First-principles data

With transition-state theory with Eckart tunneling on PW6B95-D3(BJ)//ωB97X-D3(BJ), we obtain for the gas-phase ligand exchange Rh(EtCp)(cod) + AlH3 → RhH(cod) + AlH2(EtCp) (cod: 1,5-cyclooctadiene) (remark: not checked against measurements; in ωB97M-V at 300 °C it's limited by the products' separation, so only an upper bound; one step's saddle wasn't found in DFT) a log10 of the rate constant in cm³ molecule⁻¹ s⁻¹ (100 °C, high-pressure limit) of -22.5, a log10 of the rate constant in cm³ molecule⁻¹ s⁻¹ (200 °C, high-pressure limit) of -19.0, a log10 of the rate constant in cm³ molecule⁻¹ s⁻¹ (300 °C, high-pressure limit) of -16.8 and a log10 of the rate constant in cm³ molecule⁻¹ s⁻¹ (400 °C, high-pressure limit) of -15.3. With r2SCAN ΔSCF on r2SCAN+rVV10 geometries, we obtain for an N atom (in C9H16HfN2; bonded to 2 C and Hf, and to Hf of the surface; N-C 1.38 to 1.47 Å, N-Hf 2.30 Å, N-surface Hf 2.37 Å) of the adsorbed product of the step O-Hf(C5H5)(NMe2)2* + O → O-Hf(C5H5)(NMe2)(NMeCH2)* + OH (earlier: HfCp(NMe2)3 binds at O-H and loses NMe2 as HNMe2) on hydroxylated monoclinic HfO2(-111) surface (2.3 terminal OH/nm², 2.3 bridging OH/nm²) (surface coverage 0.76 nm⁻²) (remark: its lab check passed, but had no case like this; the product may have lower forms) a core-level N 1s binding energy (from the vacuum level of the adsorbate-free surface, calibrated to one measured line) of 403.55 eV. Calculations on an O atom (bonded to 1 In and 2 Ga; 2.67 Å from the defect) at interstitial H (charge -1; as H on metal; nearest metals In at 1.8 Å, Ga at 2.9 Å, Ga at 3.0 Å, Ga at 3.2 Å and Ga at 3.3 Å) in non-crystalline In-Ga oxide of metal composition In:Ga = 1:1 with LAK on r2SCAN geometries (remark: such values missed their lab check; a learned potential made the glass; usually not the lowest form at this charge) yield a quadrupole coupling C_Q of ¹⁷O of 6.32 MHz. Calculations on one F atom captured by the Ta monovacancy in tantalum nitride Ta4N5 [I4/m] (F adjacent to 2 Ta and 3 N) with RPBE on rescaled r2SCAN geometries (remark: not checked against measurements) yield a binding energy of interstitial F to the vacancy (positive if they attract, without zero-point energy) of 1.10 eV and a binding energy of interstitial F to the vacancy (positive if they attract, with zero-point energy from r2SCAN) of 1.09 eV. With DFT (LDA), we obtain for the planar-constrained layered hexagonal phase of Al0.67Sc0.33N with 2.08% of the cations replaced by Zn and 2.08% of the anions by O (zero stress, one Al31Sc16ZnN47O special quasirandom structure (SQS)) (remark: not checked against measurements) an energy relative to the wurtzite phase of 32.2 meV per formula unit. Calculations on the Hf_Si-N_O complex in quartz (silicon(IV) oxide) [P3_221] (ground-state structure at each charge state q) with hybrid DFT (HSE06) (remark: the pair may not be bound; the supercell may bias an open shell's anisotropy; not checked against measurements) yield a lowest principal value of the elastic dipole (positive if it expands the crystal) (charge 0) of 0.3 eV, a middle principal value of the elastic dipole (positive if it expands the crystal) (charge 0) of 4.4 eV and a highest principal value of the elastic dipole (positive if it expands the crystal) (charge 0) of 10.7 eV. Calculations on a C atom (bonded to O and 2 C) of intact adsorbed hexafluoroacetylacetone (enol) on clean (110) surface of GaAs (surface coverage 0.74 nm⁻²) with HSE06 ΔSCF on r2SCAN+rVV10 geometries (remark: its lab check passed, but had no case like this; less sure, as electrons probably drifted into a level that the hole pulls down) yield a core-level C 1s binding energy (from the vacuum level of the adsorbate-free surface, calibrated to one measured line) of 291.38 eV. With HSE06 on r2SCAN geometries, we obtain for interstitial sodium at an a-type threading edge dislocation (TED) in zinc monoxide [P6_3mc] (Burgers vector 1/3⟨11-20⟩, line along [0001], glide plane (1-100), core structure: 8 ring, one defect per 10.4 Å of line) (remark: the same calculation in r2SCAN missed its lab check in Si; the core shifts or is rebuilt, so it depends on the defects' spacing) a binding energy to the dislocation (positive if they attract, charge +1) of 1.60 eV.